First-principles data

At the DFT (r2SCAN) level, an O atom (neighbours In at 2.13 Å (which has 4 O), In at 2.21 Å (4 O), In at 2.28 Å (5 O), In at 2.29 Å (6 O); 3.08 Å from the defect) at an O vacancy (charge +1; the missing O was bonded to 4 In; nearest metals In at 2.2 Å, In at 2.3 Å, In at 2.5 Å, In at 2.5 Å and Ga at 3.5 Å) in a-InGaZnO$_4$ (low density, 5.53 g/cc) (remark: not checked against measurements; a learned potential made the glass; this form is never the stable one in HSE06) shows an isotropic ¹⁷O hyperfine coupling of -96.0 MHz, a principal ¹⁷O hyperfine value (smallest in size) of -78.0 MHz, a principal ¹⁷O hyperfine value (middle in size) of -79.0 MHz and a principal ¹⁷O hyperfine value (largest in size) of -130 MHz.